Calculated properties

Within r2SCAN meta-GGA, β-NaFeO2-type CdGeN$_{2}$(0 1 0) surface (3.4 Å thin film) is found to have an electron affinity χ of 4.1 eV.
Within r2SCAN+rVV10, a sheet of MgTeMoO6 [P21212] (1 layer) is found to have an electron affinity χ of 4.8 eV.
The (100) surface of NaAlSe2 [I4/mcm] (11.3 Å film) was studied in r2SCAN+D3(BJ)-ATM, where its electron affinity χ equals 3.3 eV.
Within AM05, Ge2 Si1(1 0 1) surface [I4$_{1}$/amd] (hydrogen-terminated film, 7.7 Å thick) is found to have an electron affinity χ of 3.0 eV.